Simulation summary

DFT (r2SCAN) predicts that a Ga atom (bonded to 4 O; 3.19 Å from the defect) at interstitial H (charge +1; as a hydroxyl; nearest metals Zn at 2.3 Å, Ga at 2.4 Å, Zn at 2.8 Å, Zn at 2.9 Å and Zn at 3.1 Å) in a-InGaZnO4 (low density, 5.53 g/cc) (remark: such values missed their lab check; a learned potential made the glass; the sign means little, as η is near 1) has a quadrupole coupling C_Q of ⁷¹Ga of -8.7 MHz and a field-gradient asymmetry η of 1.